According to r2SCAN meta-GGA, interstitial carbon at an asymmetric grain boundary in bcc molybdenum (Σ23, 40.5°, (5 -14 3)∥(-5 -13 6)) (position 25 in the MLIP stability order of 82 sites (most stable = 1), coverage of 0.66 solute atoms per nm²) (remark: not checked against measurements) has a solute segregation energy with respect to the most stable solute site in bulk Mo (negative for attraction) of -1.58 eV.